[r2SCAN+rVV10] a-HfO2 with a surface OH coverage of 6.7 per nm², reaction FC6H4NH2* → FC6H4NH2 at a full inhibitor layer of FC6H4NH2 (bound by FC6H4NH2 + OH* → C6H5NF* + H2O; 3.3 per nm²), 1.19 nm² cell (remark: one patch of a glass that a learned potential made; the saddle may be that of another motion): dTS(N–Hf) of the bond cleaved in the reaction = 3.49 Å, lower limit of the transition-state imaginary frequency = 42 cm-1, zero-point energy correction to the activation energy = -0.04 eV